DFT results

| crystal | symmetry | system | method | remark | result |
|---|---|---|---|---|---|
| rhombohedral TiSn2Se6 | R-3 | isolated sheet, 2L | rev-vdW-DF2 | doubtful: the cells may differ in a second way, such as a distortion that only some of them made, so their differences needn't come from the stated change | density of states within about 0.2 eV of the Fermi level 0.292 states/eV per atom |
| CuNi3Sn2 | - | (001)-oriented slab, t_film ≈ 13 Å, surface ∥ parent {001}_tet, Si replacing the outermost Sn | PBE | - | density of states within about 0.2 eV of the Fermi level 0.583 states/eV per atom |
| RbCd4As3 | R-3m | (11-20) surface, 6.7 Å film | PBEsol | doubtful | density of states within about 0.2 eV of the Fermi level 0.142 states/eV per atom |
| trigonal AgInSn(11-20) surface | P3m1 | d_slab = 8.5 Å | PBE+SOC | - | density of states within about 0.2 eV of the Fermi level 0.521 states/eV per atom |
| hexagonal MoSiC2 | P63mc | - | PBE | - | density of states within about 0.2 eV of the Fermi level 0.446 states/eV per atom; shear modulus (Hill average) 84.79 GPa; Young's modulus (Hill average) 224.1 GPa; elastic constant C11 344.9 GPa; elastic constant C12 140.6 GPa; elastic constant C13 124.2 GPa |
| cubic MnZn(1 1 0) surface | Pm-3m | d_slab = 8.3 Å | PBEsol | - | density of states within about 0.2 eV of the Fermi level 0.930 states/eV per atom; spin polarisation near the Fermi level -60.20 %; largest spin moment on one atom 3.270 μB |
| rhombohedral iron palladium (FePd) | R-3m | (10-10) surface plane, d_slab = 3.9 Å | PBE | - | density of states within about 0.2 eV of the Fermi level 0.885 states/eV per atom; spin polarisation near the Fermi level -63.19 %; largest spin moment on one atom 3.217 μB |
| hexagonal BeTiB(11-20) surface | P-6m2 | d_slab = 6.6 Å | PBE | - | density of states within about 0.2 eV of the Fermi level 0.775 states/eV per atom |
| orthorhombic W2GeSi3 | Amm2 | - | PBE | doubtful | density of states within about 0.2 eV of the Fermi level 0.125 states/eV per atom |
| rhombohedral ZrTiN2(11-20) surface | R-3m | d_slab = 7.8 Å | PBE | - | density of states within about 0.2 eV of the Fermi level 0.533 states/eV per atom |
| orthorhombic WMo(0 1 0) surface | Cmmm | d_slab = 4.4 Å | LDA (VWN) | - | density of states within about 0.2 eV of the Fermi level 1.053 states/eV per atom |
| YFeNiSi2 | I-4m2 | - | PBEsol | - | density of states within about 0.2 eV of the Fermi level 0.608 states/eV per atom; shear modulus (Hill average) 96.82 GPa; Young's modulus (Hill average) 240.4 GPa; elastic constant C11 258.1 GPa; elastic constant C12 100.7 GPa; elastic constant C13 106.2 GPa |